First-principles data

1. BaSnS₃ (barium tin sulfide) [Pnma], (001) facet, 21.8 Å thick film: DFT (PBEsol) calculated band gap 0.8 eV
2. Hf₄TiC₅ (hafnium titanium carbide), (100)-oriented slab, parent-cubic {310} orientation, thickness of about 7 Å, with replacement of the outermost carbon by germanium: HSEsol+SOC calculated band gap 0.0 eV
3. Cu2GeSeTe2 [Cm]: hybrid DFT (HSE06) calculated band gap 0.0 eV
4. Cu-Al compound Cu₅Al₄ [I4/mmm]: hybrid DFT (HSE06) calculated band gap 0.0 eV
5. Ti-Au-Zn compound TiAu₂Zn₂ [Cmcm], (110) facet, 8.2 Å thick film: DFT (r2SCAN) calculated band gap 0.0 eV
6. Zr₄C₃O [Cmmm]: DFT (PBEsol) calculated band gap 0.0 eV
7. Zr2N2O [I4/mmm]: hybrid DFT (HSE06) calculated band gap 2.7 eV
8. La₄Zr₃ScBi₂Sb₂ [C2]: DFT (r2SCAN) calculated band gap 0.0 eV
9. Mn₂Co₄SiGe [P4/mmm]: PBEsol+DMFT calculated band gap 0.0 eV
10. Ta₄Al₂CN [P3̄m1]: DFT (PBEsol) calculated band gap 0.0 eV
11. Fe-Co-Al compound Fe₂CoAl [F4̄3m], (110) facet, 9.9 Å thick film: hybrid DFT (HSE06) calculated band gap 0.0 eV
12. HfTaNb₂Ni₄Si₈ [I4mm]: DFT (LDA) calculated band gap 0.0 eV